Compound  Space group  Theory  Result
Lu6WO12  R-3  r²SCAN  m* of holes parallel to the (001) plane 2.9 m0; hole eff. mass (c direction) 8.2 m0
tetragonal RhPd₂Al₃  P4/mmm  r²SCAN  g(E_F) 0.30 per eV per atom
orthorhombic La₂Pd₅Al₃  Ibam  r²SCAN  5d-projected local density of states at the Fermi level per eV per lanthanum atom 0.68; 4f-projected local density of states at the Fermi level per eV per lanthanum atom 0.085; 4d-projected local density of states at the Fermi level per eV per palladium atom 0.23; 3p-projected local density of states at the Fermi level per eV per aluminum atom 0.62
MnFe6P4  P-6m2  r²SCAN  shear modulus μ 75.3 GPa; Young's modulus 192 GPa; Poisson's ratio 0.28; mass per unit volume 6.78 g/cm3; incompressibility K 140 GPa; universal anisotropy 0.70